{"compound": "thallium metavanadate(010) surface", "space_group": "Pbcm", "method": "r²SCAN+U+rVV10", "E_vac − E_VBM [eV]": 7.2}
{"compound": "Al3AsP2(310) surface", "space_group": "Cmc2_1", "method": "r²SCAN+rVV10", "E_vac − E_VBM [eV]": 5.8}
{"compound": "Be2SiS2Cl4(100) surface", "space_group": "Ibam", "method": "r2SCAN", "E_vac − E_VBM [eV]": 6.5}
{"compound": "Be2BaN2(001) surface", "space_group": "I4/mcm", "method": "r²SCAN+rVV10", "E_vac − E_VBM [eV]": 1.3}
{"compound": "MoB2O6(010) surface", "space_group": "P2/c", "method": "r²SCAN+U+rVV10", "E_vac − E_VBM [eV]": 8.7}
{"compound": "Ba3SiO", "space_group": "R-3c", "system": "(10-14) surface", "method": "r²SCAN+rVV10", "E_vac − E_VBM [eV]": 1.8}
{"compound": "Li5MgSbSe2", "space_group": "Imm2", "system": "(010) surface", "method": "r²SCAN+rVV10", "E_vac − E_VBM [eV]": 3.9}
{"compound": "MgLa2GeO6(10-14) surface", "space_group": "R-3", "method": "r2SCAN", "E_vac − E_VBM [eV]": 6.3}
{"compound": "BeN2O6(100) surface", "space_group": "I-42d", "method": "r²SCAN+rVV10", "E_vac − E_VBM [eV]": 7.5}
{"compound": "Ho2Ge2O7 pyrogermanate(001) surface", "method": "r2SCAN", "remark": "4f levels left out", "E_vac − E_VBM [eV]": 6.0}
{"compound": "LiZn2Be2AlS6", "space_group": "Pna21", "system": "(110) surface", "method": "r2SCAN", "E_vac − E_VBM [eV]": 6.4}
{"compound": "Ca3SrLi6P2N8(12-2) surface", "space_group": "P2_1/c", "method": "r2SCAN", "E_vac − E_VBM [eV]": 3.0}
{"compound": "HfMo2O8", "space_group": "P4/nnc", "system": "(101) surface", "method": "r2SCAN", "E_vac − E_VBM [eV]": 9.0}
{"compound": "BaBeO2", "space_group": "Fmmm", "system": "(010) surface", "method": "r2SCAN", "E_vac − E_VBM [eV]": 4.8}
{"compound": "Zn2O2H2(010) surface", "space_group": "Pmn2_1", "method": "r2SCAN", "E_vac − E_VBM [eV]": 7.0}
{"compound": "Al3Y2La3O12(110) surface", "space_group": "Ia-3d", "method": "PBEsol", "E_vac − E_VBM [eV]": 4.0}
{"compound": "W2Y2La2CaO12(11-2) surface", "space_group": "C2/m", "method": "r2SCAN", "E_vac − E_VBM [eV]": 4.6}
{"compound": "NaScSi2O6", "space_group": "C2/c", "system": "(110) surface", "method": "r2SCAN", "E_vac − E_VBM [eV]": 7.2}
{"compound": "W(N3)6", "space_group": "P-3", "system": "(10-10) surface", "method": "r²SCAN+rVV10", "E_vac − E_VBM [eV]": 7.2}
{"compound": "La2SiO3S2", "space_group": "I4/m", "system": "(110) surface", "method": "r2SCAN", "E_vac − E_VBM [eV]": 5.8}
{"compound": "As2TeS2(010) surface", "space_group": "P2_1/c", "method": "r²SCAN+rVV10", "E_vac − E_VBM [eV]": 5.6}
{"compound": "RbBaScWO6", "space_group": "F-43m", "system": "(100) surface", "method": "r2SCAN", "E_vac − E_VBM [eV]": 4.2}
{"compound": "LaSF", "space_group": "P63/mmc", "system": "(10-10) surface", "method": "r2SCAN", "E_vac − E_VBM [eV]": 6.1}
{"compound": "Ga3InSe5(010) surface", "space_group": "I2_12_12_1", "method": "r²SCAN+rVV10", "E_vac − E_VBM [eV]": 5.6}
{"compound": "orthorhombic WO2", "space_group": "Pnma", "system": "(111) surface", "method": "r²SCAN+U", "E_vac − E_VBM [eV]": 5.5}
{"compound": "NiSeS(110) surface", "space_group": "Pmn2_1", "method": "r²SCAN+rVV10", "E_vac − E_VBM [eV]": 5.1}
{"compound": "orthorhombic chromium molybdate(100) surface", "method": "r2SCAN", "E_vac − E_VBM [eV]": 7.2}
{"compound": "cesium monouranate(110) surface", "space_group": "Pbam", "method": "r²SCAN+rVV10", "E_vac − E_VBM [eV]": 3.3}
{"compound": "WSc6O12(0001) surface", "space_group": "R-3", "method": "r2SCAN", "E_vac − E_VBM [eV]": 7.1}
{"compound": "calcite-type lutetium borate(10-14) surface", "method": "r2SCAN", "E_vac − E_VBM [eV]": 6.5}
{"compound": "ZrCaN2(10-14) surface", "space_group": "R-3m", "method": "r2SCAN", "E_vac − E_VBM [eV]": 3.4}
{"compound": "Zn14CuTlS16(110) surface", "space_group": "I-42m", "method": "r2SCAN", "E_vac − E_VBM [eV]": 5.7}